DFT results

| Compound | System | Functional | Closest approach of the molecule's Cl to any surface Cu atom [Å] | Closest approach of the molecule's Hf to any surface Cu atom [Å] | Δz of the precursor's Hf from the undisturbed layer's top heavy atom, positive above it [Å] | Bader charge of the adsorbate [e] |
|---|---|---|---|---|---|---|
| bare Cu(100) | HfCl4 adsorbed on a full inhibitor layer of (dimethylamino)trimethylsilane (bound by SiMe3(NMe2) → SiC5H14N* + ½ H2; 2.0 per nm²), less one molecule per cell,, 1.01 nm² cell | r2SCAN+rVV10 | 2.45 | 2.42 | -2.5 | -0.54 |